PET-OMAD-S (machine-learned potential) gives SnRuCa in P4/nmm a bulk modulus of 58 GPa.

PET-OMat-S+D3(BJ) (machine-learned potential) predicts that Sb2SSe2 in R3m has a bulk modulus of 38 GPa.

PET-OMat-S (machine-learned potential) gives Cr3Nb2Ta2 in P3m1 a bulk modulus of 215 GPa.

PET-OMat-S (machine-learned potential) gives Bi5SnIn2Ni4 in P-42m a bulk modulus of 70 GPa.

DFT (PBEsol) gives ScIn2Ga3N6 in P3m1 a bulk modulus of 156 GPa.

DFT (PBEsol) predicts that NbMnCoGa in F-43m has a bulk modulus of 226 GPa.

PET-OMAD-S (machine-learned potential) predicts that ordered NbCu2Al0.75Ga0.25 in I4/mmm has a bulk modulus of 141 GPa.

DFT (PBEsol) gives Ga3PtSc2YGe2 in Amm2 a bulk modulus of 100 GPa.

DFT (PBEsol) predicts that ZrTiCrN3 in I4mm has a bulk modulus of 253 GPa.

rVV10 predicts that ordered Zr0.25Ti0.75Se2 in R-3m has a bulk modulus of 34 GPa.

DFT (PBEsol) gives Ag5AuY6 in P2/m (remark: doubtful: it relaxed to a cell whose proportions differ from the given one's by over 8%) a bulk modulus of 79 GPa.

DFT (PBEsol) gives Al5Rh4Ru in P4/mmm a bulk modulus of 214 GPa.

DFT (PBEsol) gives ZrTiNi2Ge2 in P-4m2 a bulk modulus of 155 GPa.

rVV10 gives VMg2I6 in C2/m a bulk modulus of 21 GPa.

PET-MAD-S 1.6 (machine-learned potential) gives Al2B2PSbAs2 in P1 a bulk modulus of 81 GPa.

PET-OMat-S (machine-learned potential) predicts that Mo7Ta in R-3m has a bulk modulus of 242 GPa.